First-principles data

According to rev-vdW-DF2, an ordered monolayer of the carboxylic acid C13H23F3O2 (R-COOH → RCOO* + H*, R = 12,12,12-trifluorododecyl, H* on a surface anion) on clean AlN(10-10) surface (2.59 molecules per nm², 2 per cell) (remark: this kind of calculation missed its lab check; such changes were mostly too negative) has a change in work function on coating (the step in the vacuum level, with no band bending) of -1.06 eV.
According to r²SCAN, Si on Zn's site next to a vacancy of Zn in zinc-blende ZnS in F-43m (in the lowest form on its migration path) (remark: not checked against measurements) has a lowest principal value of the elastic dipole (positive if it expands the crystal) (charge 0) of -4.9 eV, a middle principal value of the elastic dipole (positive if it expands the crystal) (charge 0) of -4.8 eV and a highest principal value of the elastic dipole (positive if it expands the crystal) (charge 0) of -3.2 eV.
According to r²SCAN, a Ga atom (bonded to 5 O; 2.40 Å from the defect) at interstitial H (charge +1; as a hydroxyl; nearest metals Ga at 2.4 Å, Ga at 2.4 Å, Ga at 2.7 Å, In at 3.1 Å and Ga at 3.1 Å) in amorphous multicomponent oxide with In, Ga and Zn cations in a mole ratio of 1:4:1 (remark: such values missed their lab check; a learned potential made the glass) has a quadrupole coupling C_Q of ⁷¹Ga of 13.1 MHz and a field-gradient asymmetry η of 0.14.
At the PBEsol on HSE06 geometries level, the Cd_C defect in diamond (carbon) (charge 0, spin 1, about C3v symmetry, nucleus: C with 4 C at 1.48 to 1.56 Å, 1.48 Å from the atom with the most spin, mean of 3 alike) shows an isotropic ¹³C hyperfine coupling a of -5.79 MHz, an axial ¹³C hyperfine coupling b (A∥ = a + 2b) of 0.71 MHz and a net spin on the atom (in its Voronoi cell) of 0.005 electrons.
At the r²SCAN ΔSCF level, the (C_O + Zn_Al) complex in α-alumina in R-3c (charge +1, atom: C with 2 O at 1.56 to 1.57 Å, 1 Zn at 2.01 Å and 2 Al at 2.02 to 2.16 Å, part of the defect) (remark: such values missed their lab check) shows an initial-state part of the C 1s shift (relative to C on Al's site at charge +1) of -5.10 eV.
According to PBEsol + Kubo-Greenwood, Ar randomly substituted for Co in cobalt disilicide in Fm-3m (2.9 per 100 lattice sites, or 9% of the Co sites, atoms at rest, averaged over directions) (remark: many defects may have changed form on relaxing) has a residual resistivity of 89.4 μΩ cm and a residual resistivity per defect concentration of 31 μΩ cm per % of sites.
At the LDA level, (Mg, Si)-codoped w-GaN with Mg on 8.33% and Si on 8.33% of cation sites ((0001) film at 0% biaxial strain, one quasi-random Ga40Mg4Si4N48 cell, uniform polarization reversal through the layered hexagonal structure) (remark: not checked against measurements) shows a switching barrier of 537.8 meV per formula unit, an energy of the reversed state relative to the start, with the dopants left in place of 2.1 meV per formula unit and a spontaneous polarization (half the charge switched along c) of 137.2 μC/cm².
At the transition-state theory on RPBE//r²SCAN+rVV10 level, the reaction PH3(g) → PH2* + H* (dissociative adsorption) at the two atoms of one dimer (bare As and bare As) on InAs(001)-β2(2×4), clean (the dimer is a top one, 2.96 nm² cell) (remark: r2SCAN+rVV10 missed its lab check on barriers) shows a log10 of the rate of crossing the barrier in s⁻¹ (from the gas at 1 Torr, per free site, 400 °C) of -6.2, a log10 of the rate of crossing the barrier in s⁻¹ (from the gas at 1 Torr, per free site, 550 °C) of -4.4 and a log10 of the rate of crossing the barrier in s⁻¹ (from the gas at 1 Torr, per free site, 700 °C) of -3.1.
According to rev-vdW-DF2, a 6-atom Au cluster on β-Si3N4(10-10) with 4.5 NH2 and 4.5 NH per nm² (lowest form found, unreacted with the surface) (remark: the same calculation in r2SCAN+rVV10 missed its lab check; may include a change of the surface itself) has a binding energy per atom against isolated adatoms (positive if bound) of 1.35 eV and an energy to detach one atom as an isolated adatom of 2.03 eV.
According to r²SCAN+rVV10, a substrate-free HfO2 film 6 cation layers thick, cut parallel to the (-111) plane of the monoclinic P21/c crystal (with 2 H2O taken up on each face, doped with 2 N for O and 1 O vacancy per 44 Å² cell, dopants in the middle layers) (remark: not checked against measurements) has a mean change on doping in the bond vectors of cation layer 1 (counted from the surface, mean of both faces) of 0.03 Å, a mean change on doping in the bond vectors of cation layer 2 (counted from the surface, mean of both faces) of 0.08 Å and a mean change on doping in the bond vectors of cation layer 3 (counted from the surface, mean of both faces) of 0.23 Å.
At the HSE06-D3//r²SCAN+rVV10 level, acetylacetone (enol) adsorbed on fluorinated hexagonal La2O3(0001), with 15.0 F per nm² (coverage 0.83 per nm², intact) (remark: not checked against measurements; one of several forms of this termination; the surface is metastable, as it has a lower form) shows an adsorption energy (negative if bound) of -1.24 eV.
According to HSE, a Si vacancy with added H near the interface of amorphous SiO2 on amorphous InGaZnO4 (1.8 Å into the amorphous SiO2 from interface 1) (remark: one site in one model; a metastable level; the passivant doesn't stay bonded at the defect; includes a wider rearrangement of the stack; its depth differs with its charge; a broken-symmetry spin state; this method missed its lab check) has a transition level above valence band of amorphous InGaZnO4 (+3/+2) of 0.67 eV.
At the r²SCAN on r²SCAN+rVV10 geometries level, a C atom (in C5H12CuNO; bonded to 3 H and C) of the adsorbed product of the step O-H* + Cu(dmap)2 → O-Cu(dmap)* + Hdmap (dmap = 1-dimethylamino-2-propoxo) on α-cristobalite SiO2(101) with 4.9 single silanols per nm² (coverage 0.61 per nm²) (remark: the product may have lower forms) shows a Bader charge of C (ground state) of -0.01 e, a Bader charge of C (with the core hole, counting its charge) of -1.12 e and an adsorbate's gain of Bader electrons with the core hole (which overstates the charge transfer) of 0.10.
At the r²SCAN ΔSCF on r²SCAN+rVV10 geometries level, a C atom (in C8H24N4Ta; bonded to 3 H and N; one of 8 alike) of reacted Ta(NMe2)5 (split into C8H24N4Ta (on Ni and Si) and C2H6N (on Ni and Si)) on bare NiSi(010), in the setting Pnma, whose b is the shortest axis (coverage 0.44 per nm²) (remark: its lab check passed, but had no case like this; the thin slab distorts; the surface is metastable, as it has a lower form; other products may be lower; a charge-transfer final state, so the main line may lie higher) shows a core-level C 1s binding energy (from the Fermi level, calibrated to one measured line) of 286.39 eV.
At the rev-vdW-DF2//r²SCAN+rVV10 level, the etch step *RuCl2 + *Cl → RuCl3(g) (the Ru is an adatom, and takes Cl from the terrace) on RuAl(110) with 4.0 chlorine atoms per square nanometre on the terrace (1.00 nm² cell) (remark: not checked against measurements; its electronic state is in doubt; r2SCAN+rVV10's magnetism here may be an artefact; the open-shell product is less sure) shows a reaction energy (to the separated products) of 5.22 eV, a desorption energy of the gaseous product of 4.39 eV and a desorption energy of the gaseous product (from its lowest adsorbed form found) of 4.62 eV.
According to r²SCAN+rVV10, the reaction Zn-O + HBr → Zn-Br + H-O of one molecule with one Zn-O bond in amorphous InGaZnO4 (at one 2.01 Å bond picked as typical, with the attacked Zn bonded to 4 O, and the leaving O to 2 Zn and 2 In at angles of 107°, 118° and 127° to the bond) (remark: this method missed its lab check on reaction energies; a learned potential made the glass; other bonds change too; the search is unsure in glasses with a metal; the molecule falls apart with no barrier) has a free energy of reaction (each gas at 1 bar, 25 °C) of 1.62 eV, a free energy of reaction (each gas at 1 bar, 400 °C) of 2.21 eV and a free energy of reaction (each gas at 1 bar, 900 °C) of 2.98 eV.
At the r²SCAN level, an O atom (bonded to 3 Ga at 1.87 to 1.93 Å) in amorphous In-Ga-O with In:Ga = 1:2 (defect-free, quenched sample 4) (remark: such values missed their lab check; a learned potential made the glass) shows a quadrupole coupling C_Q of ¹⁷O of 4.99 MHz and a field-gradient asymmetry η of 0.07.
At the r²SCAN + one-dimensional multiphonon theory with HSE06 coupling level, the Fe_Ti defect in anatase titanium dioxide in I41/amd (net spin 4 μB at charge +2 and 3 μB at charge +1) (remark: the same atoms are lower as another defect; the spin is unsure; the host also self-traps holes; from an extrapolated curve; such values missed their lab check badly, and real capture can be far faster) shows a direct multiphonon capture cross-section at 300 K (hole capture at charge +1) of 3.2e-17 cm².
According to RPBE on rescaled rev-vdW-DF2 geometries, interstitial B in the subsurface of Al-terminated Al3Ti(110) (1.4 B atoms/nm², most stable site up to 2.15 Å deep) (remark: the same calculation in rev-vdW-DF2 missed its lab check on pure metals) has an absorption energy (B taken from gaseous BH3 minus 3/2 H2, negative if exothermic) of -0.27 eV and an energy relative to B on the surface of -0.78 eV.
According to RPBE//r²SCAN+rVV10, the reaction CuCl2(PMe3)* + PMe3(g) → CuCl2(PMe3)2* at a top Cu atom (originally bonded to 3 O) on clean CuO(111) (1.39 nm² cell) (remark: not checked against measurements; a state is an ion pair, not a neutral adsorbed molecule; a state may be metastable; an electron also moves, which the equation doesn't show; its electronic state is in doubt; r2SCAN+rVV10 distorts this crystal's cell) has a reaction energy of the ligand's uptake of -0.63 eV.
According to PBEsol on r²SCAN+rVV10 geometries, a shorted capacitor of polar (Pca21) Hf0.5Zr0.5O2 (001) between RuAl(110) electrodes (8 cation planes thick, ordered alloy, CsCl-type RuAl strained to fit the film, abrupt single-domain model, polarization counted from cubic fluorite, with 1/2 O added and 1/2 H added for each outermost cation at its top interface) (remark: not checked against measurements; such voltages were far off in lab checks, mostly with the wrong sign) has a built-in voltage (top electron barrier minus bottom, at zero displacement field) of 0.08 V.
At the r²SCAN+rVV10 + harmonic transition-state theory on rescaled rev-vdW-DF2 geometries and vibrations level, outward F diffusion at Pd(111) (1.7 F atoms/nm², from its most stable site 2.15 to 4.3 Å deep to that on the surface) (remark: not checked against measurements; a host atom moved far off its site; the saddle leads to a state with a displaced host atom) shows a log10 of the rate constant in s⁻¹ (200 °C) of 3.3, a log10 of the rate constant in s⁻¹ (300 °C) of 4.9 and a log10 of the rate constant in s⁻¹ (400 °C) of 6.0.
At the G0W0@ωB97X-D3(BJ)//ωB97X-D3(BJ) level, gaseous MnCpF (name: (cyclopentadienyl)fluoromanganese) (remark: not checked against measurements) shows a binding energy of occupied level 7 (counted from the highest, with levels of like energy grouped) of 13.4 eV, a binding energy of occupied level 8 (counted from the highest, with levels of like energy grouped) of 13.6 eV, a binding energy of occupied level 9 (counted from the highest, with levels of like energy grouped) of 13.7 eV, a binding energy of occupied level 10 (counted from the highest, with levels of like energy grouped) of 14.0 eV, a binding energy of occupied level 11 (counted from the highest, with levels of like energy grouped) of 14.2 eV and a binding energy of occupied level 12 (counted from the highest, with levels of like energy grouped) of 14.4 eV.
At the ωB97M-V//ωB97X-D3(BJ) level, the bimolecular gas-phase abstraction step OH + CoH(PF3)4 → H2O + Co(PF3)4 (remark: this method missed its lab check on transition metals' reaction enthalpies) shows a reaction enthalpy at 298 K of -208.8 kJ/mol, a Gibbs energy of reaction at 100 °C and 1 bar of -218.9 kJ/mol, a Gibbs energy of reaction at 200 °C and 1 bar of -221.2 kJ/mol, a Gibbs energy of reaction at 300 °C and 1 bar of -223.4 kJ/mol and a Gibbs energy of reaction at 400 °C and 1 bar of -225.4 kJ/mol.
At the DD-RSH-CAM level, the Li_Sc defect in ordered Sc0.125Al0.875N in Cm (an ordered alloy) (remark: the carriers may be the host's own; a charge may not be stable; a further charge may be stable) shows a highest stable charge of 4 e.
According to PBEsol on r²SCAN geometries, sodium impurity atoms dissolved in niobium nitride in P-6m2 (rich limits set by the pure elements or spontaneous vacancies, ignoring other compounds) (remark: not checked against measurements; a structure wasn't relaxed in its final electronic state) has an equilibrium activation energy of diffusion as an interstitial, from its most stable site (Nb-rich) of 8.43 eV and an equilibrium activation energy of diffusion as an interstitial, from its most stable site (N-rich) of 11.10 eV.
At the CCSD(T)//ωB97X-D3(BJ) level, the gas-phase dissociative electron attachment e⁻ + Ir(CO)(PMe3) → Ir(PMe3)⁻ + CO (remark: not checked against measurements; includes a large, rough spin-orbit shift; a ground state's spin is unsure) shows a thermochemical threshold energy at 0 K of 1.79 eV.
According to PBEsol on HSE06 geometries, the (Mg_Ga + Mn_Ga) complex in gallium nitride (charge -1, spin 2, about Cs symmetry, nucleus: Mn with 4 N at 1.89 to 2.02 Å, part of the defect and with the most spin) has a net spin on the atom (in its Voronoi cell) of 3.538 electrons.
At the r²SCAN+rVV10 level, the reaction O-H* + ZnEt2 → O-ZnEt* + C2H6 (first ligand exchange) on TiN(111), with a full layer of O in the places of the next N, and H on one O in three (0.93 nm² cell) shows a length of the new Zn-O bond in the product of 2.24 Å.
At the r²SCAN+rVV10 level, BCl3 adsorbed on bare WC(0001), ending in W (coverage 1.14 per nm², reacted: split into BCl2 (on W) and Cl (on W), 1 B-Cl bond opened) (remark: this method missed its lab check; other products may be lower) shows a reactive adsorption energy from the gas (negative if exothermic) of -3.37 eV.
According to r²SCAN, interstitial N (N_i) diffusion in tantalum disilicide in P6222 (at the highest saddle for diffusion in three dimensions, N next to 3 Si and 1 Ta) has a vibrational energy ħω of N in the fixed host (lower of two modes across the path) of 62 meV and a vibrational energy ħω of N in the fixed host (higher of two modes across the path) of 93 meV.
According to optB88-vdW//rev-vdW-DF2, the reaction CH3CCHCCH2* → CH3CCHCCH* + H* on Al-terminated Ni2Al3(10-11) (remark: the same calculation in rev-vdW-DF2 missed its lab check) has an activation barrier from the adsorbed reactant of 1.14 eV.